Simulation summary

r2SCAN with HSE06 band edges run on Mo on InGaAs2(001) (remark: this method failed a lab check: a barrier's change between two contacts on one III–V crystal; this method failed a lab check: a barrier's change between two nitrides or other such compounds on Si or Ge) finished: φBn = 0.0304 eV, φBp = 0.489 eV
r2SCAN+rVV10 with HSE06 band edges run on 1L TiS3 contacted by Pb(111) (remark: this method failed a lab check: a barrier's change between two contacts, against spectra) finished: φBn = 0.195 eV, φBp = 0.920 eV
r2SCAN+rVV10 with HSE06 band edges run on orthorhombic RuB2(001) contact on cubic ZnS(110), coincidence cell 2 (remark: this method failed a lab check: a barrier's change between two metals on one substrate) finished: φBn = 1.38 eV, φBp = 2.02 eV
r2SCAN+rVV10 with HSE06 band edges run on C15 YNi2(111) contact on cubic SrO(100), coincidence cell 2 (remark: this method failed a lab check: a barrier's change between two metals on one substrate) finished: φBn = 0.764 eV, φBp = 4.01 eV
r2SCAN with HSE06 band edges run on AlP(001) with a TiSi2 overlayer (remark: this method failed a lab check: a barrier's change between two contacts on one III–V crystal; this method failed a lab check: a barrier's change between two nitrides or other such compounds on Si or Ge) finished: φBn = 0.628 eV, φBp = 1.63 eV
r2SCAN+rVV10 with HSE06 band edges run on Ti(0001)/LiYF4(101) finished: φBn = 3.12 eV
r2SCAN with HSE06 band edges run on In on GaP(001) (remark: this method failed a lab check: a barrier's change between two contacts on one III–V crystal; this method failed a lab check: a barrier's change between two nitrides or other such compounds on Si or Ge) finished: φBn = 1.48 eV, φBp = 0.755 eV; vs measured: In on GaP: Schottky barrier for holes = 1.04 eV ((110) face, laterally homogeneous, image-force corrected, I/V)
r2SCAN+rVV10 with HSE06 band edges run on I4/m Hf5Te4(110) on C2/m AlNbO4(20-1) (remark: this method failed a lab check: a barrier's change between two metals on one substrate) finished: φBn = 1.67 eV, φBp = 3.44 eV
r2SCAN+rVV10 with HSE06 band edges run on P4/mmm TiAlN2(001) [rock salt (100)] on Fd-3m MgAl2O4(100) (remark: this method failed a lab check: a barrier's change between two metals on one substrate) finished: φBn = 2.22 eV, φBp = 5.05 eV
r2SCAN with HSE06 band edges run on Ge(100) with a La5Si3 overlayer finished: φBn = 0.417 eV, φBp = 0.235 eV
r2SCAN with HSE06 band edges run on BeTe(110) with a TiAl overlayer (remark: this method failed a lab check: a barrier's change between two contacts on one III–V crystal; this method failed a lab check: a barrier's change between two nitrides or other such compounds on Si or Ge) finished: φBn = 0.971 eV, φBp = 1.44 eV
r2SCAN+rVV10 with HSE06 band edges run on P42/mnm CoGa3(100) on F-43m CuI(110) (remark: this method failed a lab check: a barrier's change between two metals on one substrate) finished: φBn = 1.52 eV, φBp = 1.03 eV
r2SCAN+rVV10 with HSE06 band edges run on 1L PtTe2 contacted by AuIn2(111) (remark: this method failed a lab check: a barrier's change between two contacts, against spectra) finished: φBn = 0.673 eV, φBp = -0.0216 eV
r2SCAN+rVV10 with HSE06 band edges run on cubic YZn(100) contact on cubic SrTiO3(100) (remark: this method failed a lab check: a barrier's change between two metals on one substrate) finished: φBn = 0.0777 eV, φBp = 3.26 eV
r2SCAN+rVV10 with HSE06 band edges run on hexagonal AlB2(10-12) contact on trirutile MgSb2O6(001) (remark: this method failed a lab check: a barrier's change between two metals on one substrate) finished: φBn = -0.0773 eV, φBp = 3.35 eV
r2SCAN+rVV10 with HSE06 band edges run on P63/mmc Ti(10-11) on R-3c LaAlO3(11-20) (remark: this method failed a lab check: a barrier's change between two metals on one substrate) finished: φBn = 0.677 eV, φBp = 4.57 eV